{"compound": "TlVO3", "space_group": "Pbcm", "system": "(010) surface, 5.5 Å film", "method": "PBEsol", "VBM depth below vacuum [eV]": 7.11}
{"compound": "orthorhombic tridymite (SiO2)", "space_group": "C2221, no. 20", "system": "(110) surface plane, film thickness 4.4 Å", "experimental value": "SiO2 (amorphous): ionisation energy = 9.4 eV", "method": "PBE", "VBM depth below vacuum [eV]": 8.32}
{"compound": "WMoS4", "space_group": "Cm", "system": "sheet, 1 layer", "method": "LDA", "VBM depth below vacuum [eV]": 5.82}
{"compound": "TiAsCl", "space_group": "P3m1, no. 156", "system": "sheet, 1 ML", "method": "PBE+D3(BJ)", "remark": "doubtful", "VBM depth below vacuum [eV]": 5.04}
{"compound": "InGaNAs", "space_group": "P3m1", "system": "(11-20) surface, 3.7 Å film", "method": "r²SCAN", "VBM depth below vacuum [eV]": 5.54}
{"compound": "wurtzite ZnTe", "space_group": "P63mc, no. 186", "system": "(11-20) surface plane, film thickness 6.4 Å", "experimental value": "ZnTe (cubic): ionisation energy = 5.76 eV (298 K, photoelectric threshold)", "method": "PBE", "VBM depth below vacuum [eV]": 5.42}
{"compound": "corundum-type In2S3", "system": "(0001) surface plane, film thickness 5.9 Å", "method": "PBE+D3(BJ)", "VBM depth below vacuum [eV]": 5.99}
{"compound": "Al2AsSb", "space_group": "R3m", "system": "(11-20) surface, 10.5 Å film", "method": "PBEsol", "VBM depth below vacuum [eV]": 5.00}
{"compound": "Pb3Sn2Se2Te3", "space_group": "Imm2", "system": "(010) surface, 9.4 Å film", "method": "LDA", "VBM depth below vacuum [eV]": 4.38}
{"compound": "2H-WSSe", "space_group": "P63mc, no. 186", "system": "sheet, 2L", "method": "r2SCAN+D3(BJ)", "remark": "doubtful", "VBM depth below vacuum [eV]": 4.51}
{"compound": "ordered GaTe0.5Se0.5", "space_group": "P3m1, no. 156", "system": "sheet, 3L", "method": "r2SCAN+D3(BJ)", "remark": "doubtful", "VBM depth below vacuum [eV]": 4.63}
{"compound": "Li2TaNbO6", "space_group": "R-3", "system": "(11-20) surface, 10.3 Å film", "method": "PBE", "VBM depth below vacuum [eV]": 6.98}
{"compound": "ordered Sb2S1.5Te1.5", "system": "sheet", "method": "PBEsol", "remark": "doubtful", "VBM depth below vacuum [eV]": 5.08}
{"compound": "GaLiTe2", "system": "(11-20) film, ~11 Å thick, indexed on the ordered crystal's axes, outermost Te replaced by Se", "method": "r²SCAN", "VBM depth below vacuum [eV]": 5.42}
{"compound": "BN", "space_group": "P-6m2, no. 187", "system": "sheet, 5L", "method": "PBE0@PBE", "VBM depth below vacuum [eV]": 6.96}
{"compound": "Ti2CO2", "space_group": "I-4m2, no. 119", "system": "sheet, 3L", "method": "LDA", "VBM depth below vacuum [eV]": 6.98}
{"compound": "NaCl", "system": "(110) film, thickness ≈ 8 Å, K substituted for the outermost Na", "method": "HSE06@PBE", "VBM depth below vacuum [eV]": 6.61}
{"compound": "rock-salt AgBr", "space_group": "Fm-3m, no. 225", "system": "(001) surface plane, film thickness 5.8 Å", "experimental value": "AgBr (Fm-3m): ionisation energy = 6 eV (photoemission threshold)", "method": "PBE", "VBM depth below vacuum [eV]": 5.75}
{"compound": "PtSnS2Se2", "space_group": "C2/m, no. 12", "system": "sheet, 2L", "method": "HSE06@PBE", "VBM depth below vacuum [eV]": 5.83}
{"compound": "PbSn4Se5", "space_group": "I4/mmm", "system": "(110) surface, 6.0 Å film", "method": "LDA", "VBM depth below vacuum [eV]": 4.18}
{"compound": "SnMgSb2", "space_group": "R3m, no. 160", "system": "(11-20) surface plane, film thickness 9.3 Å", "method": "PBEsol", "VBM depth below vacuum [eV]": 4.81}
{"compound": "BiSb3Se6", "system": "sheet", "method": "HSE06", "VBM depth below vacuum [eV]": 5.92}
{"compound": "ferroelectric TaLiO3", "space_group": "R3c, no. 161", "system": "(11-20) surface plane, film thickness 7.8 Å", "method": "PBE", "VBM depth below vacuum [eV]": 7.00}
{"compound": "thenardite (Na2SO4)", "space_group": "Fddd, no. 70", "system": "(001) surface plane, film thickness 9.4 Å", "method": "LDA", "VBM depth below vacuum [eV]": 7.09}